Crystal	Space group	Functional	Result	experiment
tetragonal Al2S3	-	vdW-DF3-opt2	density 2.69 g/cm³; energy above competing phases -54 meV/atom	Al2S3 (wurtzite): density = 2550 kg/m³, or 2.55 g/cm³
Ti3Te2O12	#150	r²SCAN	density 4.96 g/cm³; energy above competing phases 27 meV/atom; cohesive energy 5.27 eV/atom	-
Ba2C3	#12	r2SCAN+rVV10	density 5.05 g/cm³; cohesive energy 5.64 eV/atom	-
Ga2GeO5	P2/m	r²SCAN	density 4.91 g/cm³; energy above competing phases 40 meV/atom; cohesive energy 4.92 eV/atom	Ga2GeO5 (Pnnm): density = 4.98 g/cm³
K2Ca7	#63	r2SCAN+rVV10	density 1.32 g/cm³; energy above competing phases 31 meV/atom; cohesive energy 1.90 eV/atom; states at Fermi level 1.13 per eV per atom	-
Th3ZrNi4Sn4	#215	r2SCAN+rVV10	density 9.32 g/cm³; energy above competing phases 50 meV/atom; cohesive energy 5.57 eV/atom	-
Sn2SeS	R3m	r2SCAN+rVV10	density 5.59 g/cm³; energy above competing phases 70 meV/atom; cohesive energy 3.61 eV/atom	-
LiYC3Te2	#11	r2SCAN+rVV10	density 4.49 g/cm³; energy above competing phases 36 meV/atom; cohesive energy 5.71 eV/atom; states at Fermi level 0.02 per eV per atom	-
MoO3	I23	SCAN	density 4.50 g/cm³	MoO3 (orthorhombic, Pnma): density = 4.71 g/cm³
Zr6ON6	#156	r²SCAN	density 6.84 g/cm³; energy above competing phases 78 meV/atom; states at Fermi level 0.02 per eV per atom	-
Zr3Al2	#136	r²SCAN	density 5.31 g/cm³; energy above competing phases 37 meV/atom; cohesive energy 5.29 eV/atom; states at Fermi level 0.96 per eV per atom	density = 5.34 g/cm³ (X-ray density)
Ba3CaMgSi2N6	#9	r²SCAN	density 4.72 g/cm³; energy above competing phases 27 meV/atom; cohesive energy 4.86 eV/atom	-
Na6MgCd8Al8P16	#1	r²SCAN	density 3.55 g/cm³; energy above competing phases 31 meV/atom; cohesive energy 3.09 eV/atom	-
Zn2CoFe3O8	#166	r2SCAN+U	density 5.39 g/cm³	-
Mg9MnO10	#65	r²SCAN	density 3.80 g/cm³; energy above competing phases 14 meV/atom; cohesive energy 5.20 eV/atom	-
La2CuAlO6	#148	r²SCAN	density 6.82 g/cm³; energy above competing phases 51 meV/atom; cohesive energy 6.13 eV/atom	-
GaAl3Ge4As4O24	#35	r2SCAN+rVV10	density 5.72 g/cm³; energy above competing phases 2 meV/atom; cohesive energy 5.13 eV/atom	-
LiSbTe2	P-3m1	r2SCAN+rVV10	density 5.65 g/cm³; energy above competing phases 28 meV/atom; cohesive energy 2.84 eV/atom	-
SrLaSiO3N	#62	r²SCAN	density 5.35 g/cm³; energy above competing phases 24 meV/atom; cohesive energy 6.29 eV/atom	-
KTa7Mo2C9	#123	r²SCAN	density 11.46 g/cm³; cohesive energy 7.58 eV/atom; states at Fermi level 0.513 per eV per atom	-
Sr4Ti3GeO12	P4/mnc	r²SCAN	density 5.39 g/cm³; energy above competing phases 5 meV/atom; cohesive energy 6.18 eV/atom	-
K2La(NO3)5·2H2O	Fdd2	r²SCAN	density 2.52 g/cm³; energy above competing phases 0 meV/atom; cohesive energy 4.08 eV/atom	-
Zr3SnO8	#35	r²SCAN	density 6.32 g/cm³; cohesive energy 6.81 eV/atom	-
Hg35CdO35(O3)	#1	HSE06	density 9.54 g/cm³	-
NaGe10MoTe8Se4	#156	HSEsol	density 6.05 g/cm³; energy above competing phases 109 meV/atom	-
RhTi3V4S14	#143	r²SCAN	density 3.78 g/cm³; energy above competing phases 37 meV/atom; cohesive energy 4.83 eV/atom	-
Zr2NbN3	#139	r²SCAN	density 7.55 g/cm³; energy above competing phases 84 meV/atom; cohesive energy 7.03 eV/atom; states at Fermi level 0.37 per eV per atom	-
Ru4Ta5O18	P42/mnm	r²SCAN	density 8.74 g/cm³; energy above competing phases 27 meV/atom; cohesive energy 6.61 eV/atom; states at Fermi level 0.14 per eV per atom	-
Hf12Ti35Ru	#6	r²SCAN	density 7.33 g/cm³; energy above competing phases 66 meV/atom; cohesive energy 5.12 eV/atom; states at Fermi level 0.88 per eV per atom	-
Ba8Zr3Ta4O24	#166	r²SCAN	density 7.09 g/cm³; energy above competing phases 28 meV/atom; cohesive energy 6.82 eV/atom	-
Hf2In4Sn	#127	PBEsol	density 9.79 g/cm³; energy above competing phases 2 meV/atom; states at Fermi level 0.42 per eV per atom	-
Gd3AlO	#221	r²SCAN	density 7.82 g/cm³; energy above competing phases 20 meV/atom; cohesive energy 5.13 eV/atom; states at Fermi level 0.36 per eV per atom	-